compound, symmetry, case, method, remark, result
MnRhCu6, Fmmm, -, MACE-MPA-0 (machine-learned potential), -, lowest zone-center optical phonon frequency (negative if imaginary) 101.5 cm⁻¹
Mg2WMoN4, P-6m2, -, SevenNet-0 (machine-learned potential), -, lowest zone-center optical phonon frequency (negative if imaginary) 56.46 cm⁻¹
LaAu2Hg2, I4/mmm, -, MACE-MPA-0 (machine-learned potential), -, lowest zone-center optical phonon frequency (negative if imaginary) 30.33 cm⁻¹
Ga4PBi3, R3m, -, PET-MAD-S 1.6 (machine-learned potential), -, lowest zone-center optical phonon frequency (negative if imaginary) 32.39 cm⁻¹
Ir2BC, P-6m2, -, SevenNet-l3i5 (machine-learned potential), -, lowest zone-center optical phonon frequency (negative if imaginary) -111.8 cm⁻¹
TaTiAlMo5, I4mm, -, PET-OMat-S (machine-learned potential), -, lowest zone-center optical phonon frequency (negative if imaginary) 124.2 cm⁻¹
rutile hafnia, P4_2/mnm, -, PBEsol, doubtful, lowest zone-center optical phonon frequency (negative if imaginary) 96.33 cm⁻¹
BaSr2Lu2O6, I4/mmm, -, MACE-MPA-0+D3(BJ) (machine-learned potential), -, lowest zone-center optical phonon frequency (negative if imaginary) -88.27 cm⁻¹
Hf4ScGaN2, P-6m2, -, PET-OMat-S (machine-learned potential), -, lowest zone-center optical phonon frequency (negative if imaginary) 44.46 cm⁻¹
COSe, R3m, biaxially strained by +3% in the (10-10) plane, SevenNet-l3i5+D3(BJ) (machine-learned potential), -, lowest zone-center optical phonon frequency (negative if imaginary) 39.88 cm⁻¹
Ca2PdZn2, Immm, -, PET-OMat-S (machine-learned potential), -, lowest zone-center optical phonon frequency (negative if imaginary) 61.83 cm⁻¹
VAg2, Immm, -, r2SCAN, not the ground state; doubtful, lowest zone-center optical phonon frequency (negative if imaginary) 97.66 cm⁻¹
Sr2BiTaO6, C2/m, -, MACE-MPA-0+D3(BJ) (machine-learned potential), -, lowest zone-center optical phonon frequency (negative if imaginary) 30.03 cm⁻¹
Sc2Ru4GaSn, P4/mmm, -, PET-MAD-S 1.6 (machine-learned potential), -, lowest zone-center optical phonon frequency (negative if imaginary) 106.2 cm⁻¹
Ag4PbBi, F-43m, -, SevenNet-l3i5 (machine-learned potential), -, lowest zone-center optical phonon frequency (negative if imaginary) 21.89 cm⁻¹
NbRuCoAl, Pmmm, -, HSE06, -, lowest zone-center optical phonon frequency (negative if imaginary) 160.4 cm⁻¹
Ga2BN3, Imm2, -, WC, -, lowest zone-center optical phonon frequency (negative if imaginary) 175.2 cm⁻¹
In2GaPSb2, I-4m2, -, LDA, -, lowest zone-center optical phonon frequency (negative if imaginary) 44.01 cm⁻¹
Nb2Co3NiSi4, P-4m2, -, LDA, -, lowest zone-center optical phonon frequency (negative if imaginary) 108.2 cm⁻¹
Sc2TaCo2, Cmmm, -, PBEsol, -, lowest zone-center optical phonon frequency (negative if imaginary) 49.43 cm⁻¹
ScPt2Zn, Fm-3m, -, PBEsol, -, lowest zone-center optical phonon frequency (negative if imaginary) 88.32 cm⁻¹
Pb3Sc2O6, I4/mmm, -, PBEsol, -, lowest zone-center optical phonon frequency (negative if imaginary) -87.04 cm⁻¹
CsCrTe2, R3m, -, LDA, -, lowest zone-center optical phonon frequency (negative if imaginary) 59.74 cm⁻¹
PtAl4Ge, P4/mmm, -, PET-OMat-S (machine-learned potential), -, lowest zone-center optical phonon frequency (negative if imaginary) 92.86 cm⁻¹
C20H14N2O8, P-1, at p = 4 GPa, rVV10, -, lowest zone-center optical phonon frequency (negative if imaginary) 57.41 cm⁻¹
ZrSc2Pt3Cd3, Amm2, -, PET-OMAD-S (machine-learned potential), -, lowest zone-center optical phonon frequency (negative if imaginary) 64.31 cm⁻¹
Hf2TiSiO8, Cmm2, "-3% (001) biaxial strain, out-of-plane dimension fixed", PBEsol, -, lowest zone-center optical phonon frequency (negative if imaginary) -91.52 cm⁻¹; average electronic part of the relative permittivity 5.239; n∞ (orientational average) 2.289
Mg3CdGeO6, R3m, -, PET-OMat-S (machine-learned potential), -, lowest zone-center optical phonon frequency (negative if imaginary) 37.35 cm⁻¹
Ta2Ag3, I4/mmm, -, PBEsol, -, lowest zone-center optical phonon frequency (negative if imaginary) 68.18 cm⁻¹
Ca2BiSbO6, C2/m, -, PBEsol, -, lowest zone-center optical phonon frequency (negative if imaginary) 30.92 cm⁻¹; average electronic part of the relative permittivity 5.044; n∞ (orientational average) 2.246
CsHTe, P2_1/m, -, PBEsol+D4, -, lowest zone-center optical phonon frequency (negative if imaginary) 13.34 cm⁻¹; average electronic part of the relative permittivity 3.732; n∞ (orientational average) 1.932
In2Al3P5, R3m, -, PBEsol, -, lowest zone-center optical phonon frequency (negative if imaginary) 44.64 cm⁻¹